| compound | space group | theory | remark | softest optical mode frequency at q = 0 (negative if unstable) [cm-1] |
|---|---|---|---|---|
| rhombohedral ordered ScTe<sub>0.5</sub>S<sub>0.5</sub> | R3m, no. 160 | PBEsol | - | 145.4 |
| rhombohedral HfTiSnS6 | No. 146 | PET-OMat-S+D3(BJ) (machine-learned potential) | - | 46.04 |
| Ni2PtF8 | C2/m | PBEsol | not the ground state | 67.65 |
| monoclinic Hf<sub>2</sub>NiSi<sub>2</sub> | C2/m, no. 12 | PBEsol | - | 90.66 |
| hexagonal Mg<sub>3</sub>Y<sub>3</sub>PdCu<sub>2</sub> | P-62m, no. 189 | PBEsol | - | 86.93 |
| Sc2Ag2C | R-3m | PBEsol | - | 71.33 |
| tetragonal NiNbO<sub>4</sub> | I4<sub>1</sub>md, no. 109 | PBEsol | - | 90.66 |
| cubic CuPtSb | F-43m, no. 216 | PET-OMAD-S (machine-learned potential) | - | 137.3 |